## gas-phase reaction TiMeCl3 → TiCl3 + Me
ωB97M-V//PBE0-D3(BJ) results
bond dissociation enthalpy at 298 K: 207.8 kJ mol⁻¹
ΔrG (298 K, 1 bar): 162 kJ mol⁻¹
ΔrG (500 K, 1 bar): 131 kJ mol⁻¹
ΔrG (700 K, 1 bar): 101 kJ mol⁻¹